Calculated properties

[LDA on r2SCAN+rVV10 geometries] unsupported (011) nanosheet comprising 8 cationic layers of orthorhombic Pca21-ZrO₂, polar axis c, 1×2 cell, with 1 × (OH⁻ added on the positive face and H⁺ added on the negative face) per 76 Å² cell (remark: not checked against measurements; sensitive to the arrangement of H): vacuum level at the polarization's positive face minus that at its negative face = -0.09 eV
[r2SCAN+rVV10] unsupported (111) nanosheet comprising 6 cationic layers of orthorhombic Pca21-Hf₀.₅Zr₀.₅O₂, polar axis c, Hf and Zr in alternate planes, with 1 × (OH⁻ added on the positive face and H⁺ added on the negative face) per 45 Å² cell (remark: not checked against measurements; sensitive to the arrangement of H): vacuum level at the polarization's positive face minus that at its negative face = 0.64 eV, change in ionisation energy from the bare film (from the bulk band edge, mean of both faces) = -0.59 eV